Computed values

We ran GLLB-SC on GaN<sub>2</sub>Y (space group P-4m2) and found that its electron band mass is 0.24 m₀. We ran rev-vdW-DF2 on HgLi<sub>2</sub>S<sub>2</sub>Se<sub>2</sub>Si (space group C2) and found that its electron band mass is 0.20 m₀. When Bi4SSeTe4 (space group Cm) is calculated with rVV10, the electron band mass is 0.12 m₀. We ran vdW-DF-cx on Sc2In3N5 (space group Imm2) and found that its electron band mass is 0.26 m₀. When AgAuIn2Se4 (space group I-4) is calculated with HISS, the electron band mass is 0.08 m₀. We ran mBJ on cesium nitrite (CsNO<sub>2</sub>) (space group Imm2) (remark: doubtful) and found that its electron band mass is 5.73 m₀. When BaO<sub>8</sub>Si<sub>2</sub>Sr<sub>2</sub>Zn (space group P-3m1) is calculated with PBEsol+U+SOC, the electron band mass is 0.39 m₀. When PbZn3Se3Te (space group Pmm2) is calculated with AM05+U, the electron band mass is 0.29 m₀.